Compound & Space group & System & Theory & Remark & Formation energy [eV per atom] \\
\hline
NbTaC₂ & P6̄m2 & - & PBEsol+SOC & doubtful: it includes the strain energy of another functional's geometry & -0.42 \\
Sc₂Nb₂AuAg & P1 & P1 order & r2SCAN & doubtful: it includes the strain energy of another functional's geometry & -0.12 \\
NbWCo₄ & P6̄m2 & - & r2SCAN & doubtful: a missing or small moment may come from starting with too little spin, or none & 0.09 \\
Au7Zn & P2/m & - & TPSS & doubtful: it includes the strain energy of another functional's geometry & -0.05 \\
Zn₂SeO & P3m1 & - & r2SCAN & - & -1.02 \\
B₂NSb & P3m1 & - & PBE & - & 0.80 \\
InAlTe₂ & R3̄m & - & PBE & - & -0.30 \\
TaNb₂N₃ & Immm & - & WC & doubtful: it includes the strain energy of another functional's geometry & -1.34 \\
Ga3Al5As8 & P3m1 & P3m1 order with 25% unlike pairs & PW91 & doubtful: it includes the strain energy of another functional's geometry & -0.46 \\
Ru₃Mo₂NiCu₂ & C222 & - & PBEsol & - & 0.14 \\
Ag₂Nb₈O₂₁ & C2/m & - & PBEsol & - & -2.50 \\
K2TaNbO6 & R3m & - & PBEsol & doubtful: it includes the strain energy of another functional's geometry & -2.66 \\